DFT results

Calculations on hexagonal TaSi2(0001) on a hexagonal Nb4AlC3(0001) substrate with r²SCAN+rVV10 yield a work of separation of 4.83 J/m², a shortest distance across of 2.54 Å and a contact potential of -0.26 eV.
With r²SCAN+rVV10, we obtain for TiSi2(001) (Cmcm) on a rhombohedral InGaZnO4(11-20) substrate (remark: this method failed a lab check: work of separation) a work of separation of 1.60 J/m².
Calculations on cubic FeRh(110) on a L21 Co2MnSn(110) substrate with r²SCAN+rVV10 yield a work of separation of 4.00 J/m², a shortest distance across of 2.59 Å and a contact potential of 0.33 eV.
With r²SCAN+rVV10, we obtain for tetragonal YSi2(001) on a cubic TiW(100) [bcc (100)] substrate a work of separation of 3.97 J/m², a shortest distance across of 2.45 Å and a contact potential of 0.73 eV.
Calculations on chalcopyrite CuInTe2(001) on an orthorhombic ZnCl2(010) substrate with r²SCAN+rVV10 yield a work of separation of 0.79 J/m², a shortest distance across of 2.56 Å and an interface dipole of -0.78 eV.
Calculations on cubic PdCu3(100) on a tetragonal Cu2ZnGeSe4(001) substrate with r²SCAN+rVV10 (remark: this method failed a lab check: work of separation) yield a work of separation of 1.39 J/m².
Calculations on tetragonal Sr2Nb5O9(001) on a hexagonal TaSi2(0001) substrate with r²SCAN+rVV10 yield a work of separation of 2.28 J/m², a shortest distance across of 2.31 Å and a contact potential of -1.57 eV.
Calculations on Fm-3m HfN(100) on Fm-3m CaF2(111) with r²SCAN+rVV10 (remark: this method failed a lab check: work of separation) yield a work of separation of 0.97 J/m².
Calculations on cubic CrN(100) on a zircon-type TaBO4(100) substrate with r²SCAN+rVV10 yield a work of separation of 1.29 J/m², a shortest distance across of 1.97 Å and an interface dipole of -1.26 eV.
Calculations on orthorhombic FeAl6(100) on a D03 LaMg3(110) substrate with r²SCAN+rVV10 yield a work of separation of 2.11 J/m², a shortest distance across of 2.70 Å and a contact potential of 0.36 eV.
Calculations on Au(111) deposited on TaN-terminated ε-Fe2N-structured Ta2N(−12−11) with r²SCAN+rVV10 yield a work of separation of 3.07 J/m², a contact angle of 0 degrees and a spacing of 2.23 Å.
Calculations on hexagonal CdSe(0001)A on a trigonal BaMg2P2(0001) substrate with r²SCAN+rVV10 yield a work of separation of 1.12 J/m², a shortest distance across of 2.65 Å and an interface dipole of 0.90 eV.